First-principles data

According to rev-vdW-DF2, Al(CH3)Cl adsorbed on Rh(111) (remark: some starts fell apart, so it may be short-lived) has a nearest surface Rh distance from adsorbate Al of 2.48 Å, a nearest surface Rh distance from adsorbate Cl of 2.44 Å, an intramolecular Al–C bond length of the adsorbed species of 1.96 Å, an intramolecular C–H bond length of the adsorbed species of 1.10 Å and an intramolecular Al–Cl bond length of the adsorbed species of 2.30 Å.

At the rev-vdW-DF2 level, Al(C2H5)F2 adsorbed on RhAl(110) exposing both Al and Rh atoms shows a nearest surface Rh distance from adsorbate Al of 2.47 Å, a shortest adsorbate-surface Al-Al bond length of 2.87 Å, a nearest surface Al distance from adsorbate F of 1.91 Å, an intramolecular Al–C bond length of the adsorbed species of 1.96 Å, an adsorbate C–C bond length of 1.54 Å and a longest Al–F bond in the adsorbed species of 1.84 Å.